Computed values

crystal; symmetry; functional; remark; magnetic moment [μB per atom]
Na2Li2MgTl5; P4/mbm; r2SCAN; -; 0.00
lithium titanium nitride LiTi3N4; I4/mmm; r2SCAN; -; 0.00
Zr(HPO3)2; P-3m1; r2SCAN; -; 0.00
NdSBr; P2_1/c; r²SCAN+D4; 4f moments left out; 0.00
Cs2HBr3Cl2; R-3m; r2SCAN; -; 0.00
ZrBr; R-3m; vdW-DF3-opt2; -; 0.00
SrMg(CO3)2; R-3; r2SCAN; -; 0.00
lithium gallium oxide LiGaO2; I4_1/amd; HSE06; -; 0.00